Calculated properties

compound	space group	method	result
calcium mercury iodide CaHgI4	P2/m	r²SCAN+rVV10	m$_e$* 0.64 m₀
tetragonal TlInGa$_2$I$_8$	I$\bar{4}$m2, tetragonal	r²SCAN+rVV10	V$_{zz}$(Tl) -3.68 ×10²¹ V/m²; Tl-site field-gradient asymmetry parameter 0.00; V$_{zz}$(In) -1.55 ×10²¹ V/m²; In-site field-gradient asymmetry parameter 0.00; absolute value of the nuclear quadrupole coupling constant of indium 29.0 MHz; highest In NQR frequency 4.84 MHz
CuMoF6	P-1	r²SCAN+U	saturation magnetization 0.11 T
tetragonal Ba$_2$Zn$_3$In$_4$Al	P$\bar{4}$m2, tetragonal	r2SCAN meta-GGA	ħω_p (intraband, unscreened) 4.74 eV; minimum unscreened ħω_p over polarizations 3.36 eV; energy of the lowest plasmon mode 10.74 eV; localised surface plasmon Q factor (−ε$_1$/ε$_2$) for 633 nm light 0.13; α$_s$ (opaque sample) 40 %; luminous transmittance of a 10 nm thick film 23 %
hexagonal ScRh$_6$As$_4$	P$\bar{6}$m2, hexagonal	r2SCAN meta-GGA	ħω_p (intraband, unscreened) 2.53 eV; minimum unscreened ħω_p over polarizations 2.46 eV; energy of the lowest plasmon mode 21.30 eV; α$_s$ (opaque sample) 49 %; luminous transmittance of a 10 nm thick film 21 %; hyperbolic window width 0.00 eV
LaCu3Te3	R-3	r²SCAN+rVV10	formation energy relative to the convex hull 74 meV/atom; energy of cohesion 4.10 eV per atom; theoretical density 6.78 g cm⁻³; SOC-corrected formation energy -0.649 eV per atom
rhombohedral SrLaAsS	R3m, rhombohedral	r²SCAN+rVV10 shifted to the HSE06 gap	refractive index at 589 nm (E ⊥ c) 3.19; refractive index n in the crystallographic c direction at λ = 589 nm 3.26
Ca2ThSi8O20	I422	HSE06 hybrid DFT	calculated bandgap energy 6.79 eV